DFT results

Task: estimate the r²SCAN+rVV10 result for TaInCl6 in R-3m, rhombohedral.
Answer: theoretical band gap 2.47 eV

Q: What does HSE06 give for an Y dopant on a Zr site paired with a La dopant on a Zr site in ordered Hf0.5Zr0.5O2 in Pc, monoclinic (ordered arrangement of the alloy atoms)?
A: The transition level above valence band (0/-2) is 1.07 eV and the transition level below conduction band (0/-2) is 4.52 eV.

Q: What does r²SCAN+rVV10 give for Al2P2Se6 in R3, rhombohedral?
A: The theoretical band gap is 0.76 eV.

Task: estimate the r2SCAN result for the neutral Ag vacancy in AgMg3Ba2Ge4 in P-4m2, tetragonal (Ag-rich chemical potentials).
Answer: formation energy 1.44 eV

Q: What does HSE06 give for interstitial Cu in diamond cubic Si in Fd-3m (remark: shallow levels aren't counted)?
A: The highest stable charge is 1 e and the lowest stable charge is 0 e.

Task: estimate the DD-RSH-CAM result for a H interstitial in Cu2AgPSe4 in I-42m, tetragonal.
Answer: transition level above valence band (+1/-1) 0.97 eV and transition level below conduction band (+1/-1) 0.60 eV

Q: What does HSE06 give for a Mg dopant on a Cu site in stannite CZTSe?
A: The transition level above valence band (+1/0) is 0.60 eV and the transition level below conduction band (+1/0) is 0.01 eV.

Q: What does r²SCAN with HSE06 band edges give for the Cu vacancy in CuLiO in I4/mmm, tetragonal (in the growth regime where the defect forms most readily) (remark: further charges may be stable)?
A: The formation energy with Fermi level in mid gap is 0.85 eV.

Task: estimate the HSE06 result for a N dopant on a S site in AsS2 in P21, monoclinic (position 2a, x/a = 0.32, y/b = 0.51, z/c = 0.98).
Answer: transition level above valence band (0/-1) 0.92 eV and transition level below conduction band (0/-1) 1.14 eV

Task: estimate the r²SCAN+rVV10 result for the (10-11) surface of InBi in P63mc (ending in half a plane of In over Bi).
Answer: work function 4.87 eV

Q: What does HSE06 give for a F interstitial paired with a Ca dopant on a Hf site in monoclinic hafnium oxide in P21/c, monoclinic (remark: Ca_Hf–F_i can rearrange into a lower defect; F_i can rearrange into a lower defect)?
A: The binding energy (positive if they attract) (Fermi level at mid-gap) is 0.12 eV and the binding energy (positive if they attract) (Fermi level at the conduction band's bottom) is 0.12 eV.

Task: estimate the r2SCAN result for AgAsSe(1 0 -1) in P21, monoclinic (top layer Ag, then AsSe).
Answer: work function 4.91 eV

Task: estimate the DD-RSH-CAM result for a H interstitial in Ta3Bi7O18 in P1, triclinic.
Answer: transition level above valence band (+1/-1) 3.40 eV and transition level below conduction band (+1/-1) 0.81 eV

Q: What does HSE06 give for interstitial Mg diffusion in beryllium oxide in P63mc, hexagonal (wurtzite, q = +2) (remark: In r2SCAN a form with the displaced host atom further from the guest, or the host further rearranged, lies up to 0.2 eV below the lowest compact form)?
A: The migration barrier (within the (0 0 1) plane) is 1.07 eV.

Task: estimate the HSE06 result for interstitial Ar in ZrO2 in P42/nmc (remark: further charges may be stable).
Answer: zero phonon line (hole capture at charge -1) 5.35 eV, relaxation energy (hole capture at charge -1) 0.43 eV, emission peak if radiative (hole capture at charge -1) 4.92 eV and emission width at 300 K (hole capture at charge -1) 0.35 eV

Q: What does r²SCAN+rVV10 give for CuAu-ordered In0.5Al0.5As(1 1 2) (top layer As, then InAl)?
A: The theoretical gap at face is 1.24 eV.

Task: estimate the r²SCAN with HSE06 band edges result for a H interstitial in calcium thiocyanate in C2/c, monoclinic.
Answer: unpaired electrons (charge +1) 0.00, unpaired electrons (charge 0) 1 and unpaired electrons (charge -1) 0.00

Q: What does r²SCAN+U+rVV10 give for AuCoF6(1 1 1) in P-1, triclinic (top layer F (out of CoAuF2), then half a layer of F, half a layer of F, CoAuF (out of CoAuF2) and 2 F, from the bulk band edges)?
A: The electron affinity is 7.85 eV.

Task: estimate the r²SCAN with HSE06 band edges result for N on B's site in Al7BN8 in Cm.
Answer: transition level above valence band (+2/+1) 0.92 eV, transition level below conduction band (+2/+1) 4.17 eV, transition level above valence band (+1/0) 1.94 eV, transition level below conduction band (+1/0) 3.14 eV, transition level above valence band (0/-1) 1.98 eV and transition level below conduction band (0/-1) 3.11 eV

Q: What does r2SCAN give for the (010) surface of Na2CN2 in C2/m (ending in Na2CN2 over Na2CN2, from the bulk band edges)?
A: The electron affinity is 0.80 eV.

Q: What does r2SCAN give for the neutral F vacancy in Bi7O5F11 in C2, monoclinic (F-rich growth conditions, 4c site at fractional coordinates (0.18, 0.24, 0.98))?
A: The unrelaxed formation energy is 5.18 eV and the change of net moment is 1 μB.

Q: What does r2SCAN give for NbHf2Si2(2 0 1) in P4/mbm, tetragonal (top layer Si, then Hf)?
A: The tensile surface stress averaged over directions is 1.8 N/m.

Q: What does r²SCAN with HSE06 band edges give for O on P's site in chalcopyrite CdGeP2 in I-42d?
A: The unpaired electrons (charge +1) is 0.00, the unpaired electrons (charge 0) is 1 and the unpaired electrons (charge -1) is 0.00.

Q: What does r²SCAN+U give for Ti4CO5 in C2/m, monoclinic?
A: The volume is 10.9 Å³ per atom.

Task: estimate the r²SCAN on a learned potential's paths result for Y vacancy (V_Y) diffusion in perovskite GaYO3 in Pnma, orthorhombic (ion charge: 3, path: the easiest).
Answer: migration barrier 3.41 eV

Task: estimate the r²SCAN+rVV10 result for C6H8Cl2O4Pb2(0 1 1) in P21/c, monoclinic (top layer Cl, then Cl, half a layer of Pb, H, HO, H5O, C, PbH, C3O, C, CO and Cl).
Answer: filled surface states above valence top 0.96 eV, empty surface states below conduction bottom 0.74 eV and tensile surface stress averaged over directions 0.0 N/m

Task: estimate the r2SCAN result for Cr2LaSi2C(1 0 0) in P4/mmm, tetragonal (top layer half a layer of CrSi2, then LaCrC).
Answer: moment within spheres of topmost atoms (Cr) 1.62 μB

Q: What does r²SCAN+rVV10 with HSE06 band edges give for a Nb dopant on a W site in tungsten oxytetrabromide in I4, tetragonal (remark: further charges may be stable)?
A: The zero phonon line (electron capture at charge 0) is 0.88 eV, the relaxation energy (electron capture at charge 0) is 0.57 eV, the mean phonon energy (electron capture at charge 0) is 23 meV, the lower bound on the Huang Rhys factor (electron capture at charge 0) is 24.9 and the classical barrier to nonradiative capture (electron capture at charge 0) is 0.04 eV.

Task: estimate the r2SCAN result for the neutral Al vacancy in Al4Sr3O9 in P-1, triclinic (2i site at (0.43, 0.81, 0.92), Al-rich conditions).
Answer: formation energy 11.40 eV

Q: What does DD-RSH-CAM give for the F vacancy in yttrium oxyfluoride in Pnma, orthorhombic (remark: further charges may be stable)?
A: The transition level above valence band (+1/0) is 5.73 eV, the transition level below conduction band (+1/0) is 2.77 eV, the transition level above valence band (0/-1) is 6.59 eV and the transition level below conduction band (0/-1) is 1.92 eV.

Q: What does r2SCAN give for AlGaZnO4 in Imma, orthorhombic?
A: The volume is 9.9 Å³ per atom.

Q: What does r²SCAN+rVV10 with HSE06 band edges give for a N dopant on a Te site in BiGeTe3 in P-31m, trigonal?
A: The transition level above valence band (0/-1) is 0.01 eV and the transition level below conduction band (0/-1) is 0.74 eV.